Simulation summary

LAK predicts that IrCu6Al in R-3m has a D(E) averaged from about 0.2 eV below to about 0.2 eV above EF of 0.482 states/eV per atom.
rev-vdW-DF2 gives ordered In0.25Ga0.75Te in P3m1 (+1% biaxial strain in the (0001) plane) (remark: doubtful) a D(E) averaged from about 0.2 eV below to about 0.2 eV above EF of 0.027 states/eV per atom.
r2SCAN gives La2TiVO6 in P4/mmm a D(E) averaged from about 0.2 eV below to about 0.2 eV above EF of 0.445 states/eV per atom, a spin polarization near the Fermi level of 28.83 % and a maximum atom-resolved spin moment of 1.896 μB.
LDA predicts that hexagonal close-packed Tl has a D(E) averaged from about 0.2 eV below to about 0.2 eV above EF of 0.393 states/eV per atom, a Drude plasma energy ħω_p averaged over directions of 8.046 eV, a Drude plasma frequency for light polarized in the basal plane of 7.527 eV, an intraband plasma frequency ωp (E ∥ c) of 8.994 eV, a ⟨ρλ⟩ (orientational average) of 10.44 10⁻¹⁶ Ω m² and a basal-plane ρλ of 11.93 10⁻¹⁶ Ω m².
WC predicts that tetragonal CrB has a D(E) averaged from about 0.2 eV below to about 0.2 eV above EF of 0.519 states/eV per atom.
PBEsol predicts that WNbAl6 in C2/m has a D(E) averaged from about 0.2 eV below to about 0.2 eV above EF of 0.416 states/eV per atom.
PBE gives Li2ZnGe in Cmcm (remark: doubtful) a D(E) averaged from about 0.2 eV below to about 0.2 eV above EF of 0.265 states/eV per atom.
PW91 gives PtNi3Cu2Al4 in P3m1 a D(E) averaged from about 0.2 eV below to about 0.2 eV above EF of 0.510 states/eV per atom.
PBE+D3(BJ) predicts that AuSbO2 in R-3m (remark: doubtful) has a D(E) averaged from about 0.2 eV below to about 0.2 eV above EF of 0.059 states/eV per atom.
PBE predicts that HfMoN2 in P-3m1 (+0.8% biaxial strain in the (11-20) plane) has a D(E) averaged from about 0.2 eV below to about 0.2 eV above EF of 0.284 states/eV per atom, a mean Fermi speed of 3.665 10⁵ m/s, a total energy per atom referenced to zero strain of 2.687 meV per atom and a mean in-plane stress σ∥ (positive = tensile) of 5.006 GPa.
LAK predicts that InGa in R-3m (remark: doubtful) has a D(E) averaged from about 0.2 eV below to about 0.2 eV above EF of 0.328 states/eV per atom and a mean Fermi speed of 15.17 10⁵ m/s.
MS2 predicts that Ag2NiSn in Fm-3m has a D(E) averaged from about 0.2 eV below to about 0.2 eV above EF of 0.480 states/eV per atom and a mean Fermi speed of 6.852 10⁵ m/s.